DFT results

NH4CuWSe4 (space group P1); r²SCAN with spin–orbit coupling; valence spin splitting: 66 meV; valence spin splitting coefficient α: 0.32 eV Å; conduction spin splitting: 8 meV; conduction spin splitting coefficient α: 0.12 eV Å
C20H24CdCl2N8 (space group P-1); r²SCAN with spin–orbit coupling; valence spin splitting: 0.00 meV; valence spin splitting coefficient α: 0.00 eV Å; conduction spin splitting: 0.00 meV; conduction spin splitting coefficient α: 0.00 eV Å
hexagonal K2Pb3(CO3)3F2 (space group P6_3/mmc); r²SCAN with spin–orbit coupling; valence spin splitting: 0.00 meV; valence spin splitting coefficient α: 0.00 eV Å; conduction spin splitting: 0.00 meV; conduction spin splitting coefficient α: 0.00 eV Å
monoclinic SnSb2F8 (space group C2/m); r²SCAN with spin–orbit coupling; valence spin splitting: 0.00 meV; valence spin splitting coefficient α: 0.00 eV Å; conduction spin splitting: 0.00 meV; conduction spin splitting coefficient α: 0.00 eV Å
orthorhombic diphosphorus trisulfide (P2S3) (space group Pmn2_1); r²SCAN with spin–orbit coupling; valence spin splitting: 21 meV; conduction spin splitting: 10 meV
monoclinic C14H10BrNO2 (space group Cc); r²SCAN with spin–orbit coupling; valence spin splitting: 0.00 meV; conduction spin splitting: 0.00 meV
Rb2Zn2TeO6 (space group C2/m); r²SCAN with spin–orbit coupling; valence spin splitting: 0.00 meV; valence spin splitting coefficient α: 0.00 eV Å; conduction spin splitting: 0.00 meV; conduction spin splitting coefficient α: 0.00 eV Å
monoclinic K2PtIn2O6 (space group C2/m); r²SCAN with spin–orbit coupling; valence spin splitting: 0.00 meV; valence spin splitting coefficient α: 0.00 eV Å; conduction spin splitting: 0.00 meV; conduction spin splitting coefficient α: 0.00 eV Å
rhombohedral CsRb3Au4 (space group R-3m); r²SCAN with spin–orbit coupling; valence spin splitting: 0.00 meV; valence spin splitting coefficient α: 0.00 eV Å; conduction spin splitting: 0.00 meV; conduction spin splitting coefficient α: 0.00 eV Å
monoclinic Rb3NpO4(OH)2·3H2O (space group C2/c); r²SCAN with spin–orbit coupling; valence spin splitting: 0.00 meV; valence spin splitting coefficient α: 0.00 eV Å; conduction spin splitting: 0.00 meV; conduction spin splitting coefficient α: 0.00 eV Å
thomsenolite (NaCaAlF6·H2O); r²SCAN with spin–orbit coupling; valence spin splitting: 0.00 meV; valence spin splitting coefficient α: 0.00 eV Å; conduction spin splitting: 0.00 meV; conduction spin splitting coefficient α: 0.00 eV Å
Cs4Sb2S5 (space group Cm); r²SCAN with spin–orbit coupling; valence spin splitting: 0.00 meV; valence spin splitting coefficient α: 0.06 eV Å; conduction spin splitting: 21 meV
RbPCl4 (space group C2/m); r²SCAN with spin–orbit coupling; valence spin splitting: 0.00 meV; valence spin splitting coefficient α: 0.00 eV Å; conduction spin splitting: 0.00 meV; conduction spin splitting coefficient α: 0.00 eV Å
triclinic AuAlTe2 (space group P-1); r²SCAN with spin–orbit coupling; valence spin splitting: 0.00 meV; valence spin splitting coefficient α: 0.00 eV Å; conduction spin splitting: 0.00 meV; conduction spin splitting coefficient α: 0.00 eV Å
KYP4O12 (space group C2/c); r²SCAN with spin–orbit coupling; valence spin splitting: 0.00 meV; valence spin splitting coefficient α: 0.00 eV Å; conduction spin splitting: 0.00 meV; conduction spin splitting coefficient α: 0.00 eV Å
monoclinic Rb2SiTeSeS (space group C2/m); r²SCAN with spin–orbit coupling; valence spin splitting: 0.00 meV; valence spin splitting coefficient α: 0.00 eV Å; conduction spin splitting: 0.00 meV; conduction spin splitting coefficient α: 0.00 eV Å